| Compound | Space group | Case | Functional | Remark | ΔE<sub>f</sub> [eV per atom] |
|---|---|---|---|---|---|
| Al<sub>3</sub>As<sub>2</sub>In<sub>3</sub>Sb<sub>4</sub> | P3m1 | - | r2SCAN+D4 | doubtful: it includes the strain energy of another functional's geometry | -0.3 |
| C<sub>6</sub>HfSi<sub>2</sub>Ta<sub>3</sub> | P3m1 | - | HSE06 | doubtful: it includes the strain energy of another functional's geometry | 0.0 |
| AgLiPbSe<sub>2</sub> | P2/c | - | PBEsol | - | -0.5 |
| Ag<sub>6</sub>Si<sub>2</sub>Sr | P4/mmm | - | PBEsol | - | -0.2 |
| AlCu<sub>2</sub>Y | Fm-3m | - | PBEsol | - | -0.4 |
| Na2TcF6 | P-3m1 | - | r²SCAN | - | -2.5 |
| MgPt5Al4 | P4/mmm | - | HSE06 | - | -1.1 |
| MgPdY | P-62m | - | SCAN | doubtful: it includes the strain energy of another functional's geometry | -0.8 |
| Fe9Co2Pd | P4/mmm | - | r²SCAN | - | -0.1 |
| Cr<sub>3</sub>Cu | P6<sub>3</sub>/mmc | - | PET-OMat-S (machine-learned potential) | - | 0.3 |
| LaP<sub>2</sub>Sc | R-3m | - | r²SCAN | - | -1.7 |
| S<sub>8</sub>TiV<sub>2</sub>W | Pmm2 | - | r²SCAN | doubtful: it includes the strain energy of another functional's geometry | -1.1 |
| Ca3Mn2N4 | C2/m | spins ferromagnetic | PBEsol | - | -0.9 |
| Fe<sub>2</sub>Nb<sub>3</sub>V<sub>3</sub> | Fmmm | Fmmm order with 75% unlike pairs | PBEsol | - | 0.0 |
| ZrPt2Se5Te | Cm | - | rev-vdW-DF2 | - | -0.6 |
| Pd<sub>3</sub>Si<sub>4</sub> | R-3m | - | vdW-DF2 | doubtful: it relaxed to a cell whose proportions differ from the given one's by over 8% | -0.1 |
| Co<sub>2</sub>Ni<sub>3</sub>Pd<sub>2</sub> | Cm | - | SevenNet-l3i5 (machine-learned potential) | - | 0.1 |
| AgLiSc<sub>2</sub>Te<sub>4</sub> | Ima2 | - | MS2 | doubtful: it includes the strain energy of another functional's geometry | -1.0 |
| ordered HfSe<sub>1.25</sub>S<sub>0.75</sub> | Pm | Pm order with 54% unlike pairs | PET-OMAD-S+D3(BJ) (machine-learned potential) | - | -1.4 |
| C<sub>6</sub>Nb<sub>2</sub>Si<sub>3</sub>W | P3m1 | - | PBEsol | - | 0.1 |
| Hf<sub>4</sub>N<sub>5</sub> | C2/m | - | N12 | doubtful: it includes the strain energy of another functional's geometry | -1.6 |
| AgP2VS6 | P2/c | - | rev-vdW-DF2 | - | -0.5 |
| ordered Cs<sub>0.25</sub>Rb<sub>0.25</sub>K<sub>0.5</sub>CaSb | I4mm | - | SevenNet-l3i5 (machine-learned potential) | - | -0.8 |
| Al<sub>4</sub>As<sub>3</sub>Ga<sub>2</sub>Sb<sub>3</sub> | P3m1 | - | r2SCAN+D3(BJ) | - | -0.3 |
| MnPdPt2Ni2 | P2/m | - | PET-OMat-S (machine-learned potential) | - | -0.1 |
| BiIn<sub>2</sub>S<sub>4</sub> | Imma | - | r²SCAN | - | -0.5 |
| MoPt2Se3Te3 | P3m1 | - | HSE06 | doubtful: it includes the strain energy of another functional's geometry | -0.3 |
| AgAuCs<sub>2</sub>Se<sub>2</sub> | P-6m2 | - | PET-MAD-S 1.6 (machine-learned potential) | - | -0.8 |
| Hf<sub>2</sub>S<sub>2</sub>Se<sub>4</sub>W | Cm | - | r2SCAN-L | doubtful: it includes the strain energy of another functional's geometry | -1.1 |
| AgAsCaS<sub>4</sub> | C2 | - | r²SCAN | - | -0.7 |
| ordered WReS<sub>3.5</sub>Te<sub>0.5</sub> | Pm | - | LDA | - | -0.8 |
| Hf3Mo2C3N2 | I4/mmm | - | PBEsol | - | -0.9 |